Simulation summary

Crystal, Space group, Theory, Result
Ti(SO₄)₂, R3, DFT-HSE06, calculated band gap 3.96 eV
AgAuAl, Cmcm, DFT-r2SCAN, states at the Fermi level 0.23 per eV per atom
LaSiF, Cmcm, DFT-r2SCAN, elastic constant (C44) 70.0 GPa; elastic constant (C55) 61.5 GPa; elastic constant (C66) 62.1 GPa
MnFe₂Rh, I4̄m2, DFT-r2SCAN, width of hyperbolic range 0.00 eV; mean interband ε2 from 800 to 2500 nm 42